First-principles data

monoclinic Hf3Nb4C3N4 (space group Cm, No. 8) by SevenNet-l3i5 (machine-learned potential) (remark: without LO-TO splitting) → highest optical phonon frequency at Γ 648 cm-1